First-principles data

Formula & Space group & System & Theory & Remark & Result \\
\hline
inverse perovskite GeOSr$_3$ & Pnma & selenium incorporated on the oxygen sublattice (SeO), 1/8 substitution & SevenNet-l3i5 (machine-learned potential) & - & substitution energy 2.7 eV \\
Zn4Se3Te & Pmm2 & Br substituting for Te, 1 in 4 & HSE06+D3(BJ) & doubtful: it includes the strain energy of another functional's geometry & substitution energy 0.6 eV \\
LaAlGe2 & P-3m1 & - & LDA (VWN) & - & N(E) within ~0.4 eV of E$_F$ 0.368 states/eV per atom \\
SeSnTe & Pnma & (010) surface, film thickness 8.0 Å & rMGGAC & - & ionization potential (IP) 5.1 eV \\
BaO$_3$Pd & C2/m & (100) surface, film thickness 9.7 Å & SOGGA & - & E$_{vac}$ − E$_{CBM}$ 2.1 eV \\
AlN$_2$Zr$_3$ & P6$_3$/mmc & - & DFT-r2SCAN & - & a 3.228 angstrom; unit cell dimension c 19.81 angstrom \\
AlN$_2$Sc & Pm & neutral missing aluminum atom (VAl) (site 3 of 4), 32-atom cell, μ$_i$ = μ$_i$(pure element) & OFR2 & doubtful: it includes the strain energy of another functional's geometry & formation energy 8.3 eV \\
CLa$_6$O$_5$ & C2/m & - & WC & doubtful: it includes the strain energy of another functional's geometry & E$_f$ -2.6 eV/atom \\
CoFe$_2$Pt & I$\bar{4}$m2 & (100) surface, film thickness 5.4 Å & SevenNet-l3i5 (machine-learned potential) & - & E$_{surf}$ 2.4 J/m^2 \\
Mg$_2$Pt$_9$Sb & P4/mmm & cadmium incorporated on the magnesium sublattice (CdMg), 1/8 substitution & optPBE-vdW & - & N(E) within ~0.4 eV of E$_F$ 0.665 states/eV per atom \\
C$_3$Si$_4$Sn & Cm & - & SCAN & - & N(E) within ~0.4 eV of E$_F$ 0.107 states/eV per atom \\
Pd$_5$SiSn & P4/mmm & - & r²SCAN+rVV10 & - & N(E) within ~0.4 eV of E$_F$ 0.193 states/eV per atom \\